First-principles data

Q: What does r²SCAN+rVV10 give for a gain peak (mostly the C-C stretch of CH bonded to two C and Ru; the 3rd highest in wavenumber of 3 such) in the infrared difference spectrum (after less before, reacting groups only, field normal to the surface, 20 cm-1 line width) of the step RuCp2 → C10H9Ru* + H* (RuCp2 dissociates at a C-H bond of a ring) on pristine Ru(0001) slab (1.0 nm² cell) (remark: not checked against measurements; the product may have lower forms)?
A: The IR intensity gain per cell, expressed as a single line of equal peak height is 1.6 km/mol.